Computed values

Within hybrid DFT (HSE06), As1 Ba2 Ga1 Sn1 [P2₁/m, No. 11] is found to have a calculated minimum direct band gap of 0.599 eV. Al4 As1 Sb3 [P3m1, No. 156] was studied in DFT (r2SCAN), where its calculated minimum direct band gap equals 0.713 eV. Within DFT (PBEsol), the (100) surface of Cu2InAlS4 [I-42m] (10.8 Å film) is found to have a calculated minimum direct band gap of 0.928 eV. Within r2SCAN+SOC, Al3 As3 In2 P2 [C2, No. 5] is found to have a calculated minimum direct band gap of 1.861 eV.